{"formula": "ordered Hf1.5Zr1.5PAs", "sg": "Cm, No. 8", "xc": "MS0", "remark": "doubtful: it includes the strain energy of another functional's geometry", "formation energy referenced to the Cmcm phases of Hf3PAs and Zr3PAs [meV per atom]": 0.890}